DFT results

| Formula | System | Method | Remark | Result |
|---|---|---|---|---|
| an isolated pair of neutral Sr and Ta atoms | lowest electronic state found, spin-unrestricted | scalar-relativistic ωB97M-V | unlike r2SCAN's | net number of unpaired spins (0.9 Å apart) 1; net number of unpaired spins (1.8 Å apart) 1; net number of unpaired spins (2 Å apart) 1 |
| Si(111), with one H on each top Si atom | surface Si atom (bonded to H and 3 Si; level with the surface's top heavy atom; one of 9 alike) | HSE06 ΔSCF on r2SCAN+rVV10 geometries | - | core-level Si 2p3/2 binding energy (from the vacuum level, calibrated to one measured line) 104.24 eV; core-level Si 2p3/2 binding-energy shift (relative to the substrate's own line) 0.18 eV |